Calculated properties

[HSE] amorphous Al2O3 on amorphous SiO2, Al atom (bonded to 1 H at 1.61 Å and 3 O at 1.72 to 1.83 Å; bonded to the added H; 2.4 Å into the amorphous Al2O3 from the interface) at an O vacancy with added 2 H (charge 0; 0.8 Å into the amorphous Al2O3 from the interface) in a stack (remark: one small model of the interface): net charge on Al from ground-state IAO population analysis = 1.20 e